DFT results

[DFT-PBE] Ti3Nb2N5 in Immm, (001) facet, 7.6 Å slab: WF = 3.44 eV